Simulation summary

Sb4S3Se3, sheet, +1% biaxial strain in its plane
functional: PBE
E_strain: 0.568 meV atom⁻¹
average in-plane stress σ2D (+ tensile, − compressive): 0.378 N/m

As3In4P (P-43m, #215), under biaxial strain of +0.8% in the (001) plane
functional: PET-OMat-S (machine-learned potential)
E_strain: 0.841 meV atom⁻¹
⟨σ∥⟩ (tension positive): 0.575 GPa

FeCo4 (I4/mmm), +1% uniaxial strain along [100]
functional: MACE-MPA-0 (machine-learned potential)
E_strain: 0.443 meV atom⁻¹
applied uniaxial stress (σ > 0 for tension): 1.252 GPa

O'3-sodium nickel oxide, under biaxial strain of -2.4% in the (001) plane
functional: SevenNet-l3i5 (machine-learned potential)
E_strain: 7.564 meV atom⁻¹
⟨σ∥⟩ (tension positive): -5.080 GPa

Co2NiPtSi4 (Pm, #6), under biaxial strain of +1% in the (010) plane
functional: GFN1-xTB (tight binding)
remark: doubtful: it relaxed to a cell whose proportions differ from the given one's by over 8%
E_strain: 1.165 meV atom⁻¹
⟨σ∥⟩ (tension positive): 1.554 GPa

Li2NbO6Ta (C2, #5), uniaxial [001] strain of +2%
functional: PET-MAD-S 1.6 (machine-learned potential)
E_strain: 1.552 meV atom⁻¹
applied uniaxial stress (σ > 0 for tension): 2.053 GPa

GeO4Si (Cmmm, #65), uniaxial [001] strain of -1.2%
functional: rigid-ion Morse (force field)
E_strain: 1.743 meV atom⁻¹
applied uniaxial stress (σ > 0 for tension): -5.285 GPa

Cl5Cs3Zn (I4/mcm, #140), uniaxial [110] strain of -3%
functional: PBEsol
E_strain: 1.982 meV atom⁻¹
applied uniaxial stress (σ > 0 for tension): -0.573 GPa

Mo2ReS5Se, sheet, +1% uniaxial strain along a shortest lattice vector
functional: PET-MAD-S 1.6 (machine-learned potential)
E_strain: 1.108 meV atom⁻¹
σ2D (uniaxial, tensile positive): 1.097 N/m

AsGa2P (P3m1, #156), under biaxial strain of -1% in the (10-10) plane
functional: PET-OMat-S (machine-learned potential)
E_strain: 2.051 meV atom⁻¹
⟨σ∥⟩ (tension positive): -1.490 GPa

CdS5Zn4 (R3m, #160), uniaxial [0001] strain of +1%
functional: PET-OMat-S (machine-learned potential)
E_strain: 0.687 meV atom⁻¹
applied uniaxial stress (σ > 0 for tension): 1.052 GPa

tetragonal SRO (I4/mcm, #140), -2.4% equibiaxial strain in (001), other strain components zero
functional: MACE-MPA-0 (machine-learned potential)
E_strain: 16.34 meV atom⁻¹
⟨σ∥⟩ (tension positive): -9.233 GPa

Cd4SeSTe2 (Pm), +1.2% biaxial strain in the (001) plane
functional: PBEsol
E_strain: 1.528 meV atom⁻¹
⟨σ∥⟩ (tension positive): 0.750 GPa

Mo2N3W (P-3m1, #164), uniaxial [1-100] strain of -1%
functional: MACE-MPA-0 (machine-learned potential)
E_strain: 1.720 meV atom⁻¹
applied uniaxial stress (σ > 0 for tension): -5.598 GPa

CdHgSTe (P3m1), +2.4% uniaxial strain along [0001], other dimensions held
functional: MACE-MPA-0 (machine-learned potential)
E_strain: 3.634 meV atom⁻¹
applied uniaxial stress (σ > 0 for tension): 1.504 GPa

rock-salt lead selenide, under biaxial strain of -0.5% in the (111) plane
functional: PBEsol
E_strain: 0.342 meV atom⁻¹
⟨σ∥⟩ (tension positive): -0.367 GPa